{"compound": "TiP-type HfAs", "method": "r²SCAN", "Drude plasma frequency [eV]": 3.1, "square root of the mean-square Fermi velocity [×10⁶ m/s]": 0.48, "spin-summed density of states at the Fermi energy [per eV per atom]": 0.31, "electron–phonon coupling constant λ": 0.26, "transport EPC parameter": 0.31, "phonon energy at 50% of the integrated transport EPC strength λ_tr [meV]": 13}
{"compound": "tetragonal Sc2HfAl9", "space_group": "P4/mmm, no. 123", "method": "PBEsol + spin-orbit coupling", "Drude plasma frequency [eV]": 5.4, "square root of the mean-square Fermi velocity [×10⁶ m/s]": 0.73, "spin-summed density of states at the Fermi energy [per eV per atom]": 0.34, "electron–phonon coupling constant λ": 0.26, "transport EPC parameter": 0.27, "phonon energy at 50% of the integrated transport EPC strength λ_tr [meV]": 30}
{"compound": "cubic Pd3Bi2S2", "space_group": "I2_13, no. 199", "method": "r²SCAN", "Drude plasma frequency [eV]": 3.4, "square root of the mean-square Fermi velocity [×10⁶ m/s]": 0.65, "logarithmic average phonon frequency ω_log [meV]": 7.4, "Allen–Dynes root-mean-square phonon frequency ω_2 [meV]": 12, "λ⟨ω²⟩ [meV²]": 51, "phonon energy ħω where cumulative λ(ω) reaches λ/2 [meV]": 6.6}
{"compound": "tetragonal Sc3Rh5B2", "space_group": "P4/mbm, no. 127", "method": "r²SCAN", "Drude plasma frequency [eV]": 3.7, "square root of the mean-square Fermi velocity [×10⁶ m/s]": 0.45, "spin-summed density of states at the Fermi energy [per eV per atom]": 0.37, "electron–phonon coupling constant λ": 0.23, "transport EPC parameter": 0.23, "phonon energy at 50% of the integrated transport EPC strength λ_tr [meV]": 20}
{"compound": "orthorhombic LaMg2Ni", "space_group": "Cmcm, no. 63", "method": "r²SCAN", "Drude plasma frequency [eV]": 3.2, "square root of the mean-square Fermi velocity [×10⁶ m/s]": 0.36, "spin-summed density of states at the Fermi energy [per eV per atom]": 0.68, "electron–phonon coupling constant λ": 0.53, "transport EPC parameter": 0.56, "phonon energy at 50% of the integrated transport EPC strength λ_tr [meV]": 9.2}
{"compound": "hexagonal SrCaGa2Si2", "space_group": "P6_3/mmc, no. 194", "method": "r²SCAN", "Drude plasma frequency [eV]": 3.1, "square root of the mean-square Fermi velocity [×10⁶ m/s]": 0.45, "logarithmic average phonon frequency ω_log [meV]": 10, "Allen–Dynes root-mean-square phonon frequency ω_2 [meV]": 15, "λ⟨ω²⟩ [meV²]": 240, "phonon energy ħω where cumulative λ(ω) reaches λ/2 [meV]": 8.4}
{"compound": "tetragonal Zr2PdCu3In2", "space_group": "P-4m2, no. 115", "method": "r²SCAN", "plasma frequency along the a axis [eV]": 4.0, "c-axis plasma frequency [eV]": 4.0}
{"compound": "orthorhombic Ca3Pd", "space_group": "Pnma, no. 62", "method": "r²SCAN", "plasma frequency along the a axis [eV]": 2.8, "Drude plasma frequency along b [eV]": 2.4, "c-axis plasma frequency [eV]": 2.9}
{"compound": "ScRhSi2", "space_group": "Pnma", "method": "r²SCAN", "plasma frequency along the a axis [eV]": 2.3, "Drude plasma frequency along b [eV]": 3.5, "c-axis plasma frequency [eV]": 1.3}
{"compound": "tetragonal ZrTaN", "space_group": "P4/nmm, no. 129", "method": "PBEsol + spin-orbit coupling", "Drude plasma frequency [eV]": 5.1, "square root of the mean-square Fermi velocity [×10⁶ m/s]": 0.53, "spin-summed density of states at the Fermi energy [per eV per atom]": 0.49, "electron–phonon coupling constant λ": 0.47, "transport EPC parameter": 0.61, "phonon energy at 50% of the integrated transport EPC strength λ_tr [meV]": 23}
{"compound": "orthorhombic Sc2Pt", "space_group": "Pnma, no. 62", "method": "r²SCAN", "Drude plasma frequency [eV]": 2.2, "square root of the mean-square Fermi velocity [×10⁶ m/s]": 0.19, "spin-summed density of states at the Fermi energy [per eV per atom]": 1.01, "electron–phonon coupling constant λ": 0.47, "transport EPC parameter": 0.48, "phonon energy at 50% of the integrated transport EPC strength λ_tr [meV]": 12}
{"compound": "LaPdIn2", "space_group": "Cmcm", "method": "r²SCAN", "plasma frequency along the a axis [eV]": 3.3, "Drude plasma frequency along b [eV]": 3.4, "c-axis plasma frequency [eV]": 3.1}
{"compound": "Ba2BiSb2", "space_group": "Immm", "method": "PBEsol + spin-orbit coupling", "Drude plasma frequency [eV]": 3.3, "square root of the mean-square Fermi velocity [×10⁶ m/s]": 0.61, "spin-summed density of states at the Fermi energy [per eV per atom]": 0.41, "electron–phonon coupling constant λ": 0.83, "transport EPC parameter": 0.96, "phonon energy at 50% of the integrated transport EPC strength λ_tr [meV]": 7.1}
{"compound": "orthorhombic Ta3W", "space_group": "Immm, no. 71", "method": "r²SCAN", "Drude plasma frequency [eV]": 6.8, "square root of the mean-square Fermi velocity [×10⁶ m/s]": 0.61, "logarithmic average phonon frequency ω_log [meV]": 14, "Allen–Dynes root-mean-square phonon frequency ω_2 [meV]": 16, "λ⟨ω²⟩ [meV²]": 140, "phonon energy ħω where cumulative λ(ω) reaches λ/2 [meV]": 16}
{"compound": "NbAu2", "space_group": "P6/mmm", "method": "PBEsol + spin-orbit coupling", "Drude plasma frequency [eV]": 4.7, "square root of the mean-square Fermi velocity [×10⁶ m/s]": 0.70, "logarithmic average phonon frequency ω_log [meV]": 16, "Allen–Dynes root-mean-square phonon frequency ω_2 [meV]": 18, "λ⟨ω²⟩ [meV²]": 71, "phonon energy ħω where cumulative λ(ω) reaches λ/2 [meV]": 19}
{"compound": "Co", "space_group": "Fm-3m", "method": "PBEsol", "Drude plasma energy ħω_p in the majority-spin channel [eV]": 5.4, "majority-spin DOS at E_F [per eV per atom]": 0.15, "λ (majority spin)": 0.067, "spin-resolved λ_tr for the majority channel": 0.063, "minority-spin plasma energy [eV]": 5.3, "minority-spin density of states at the Fermi level [per eV per atom]": 1.01}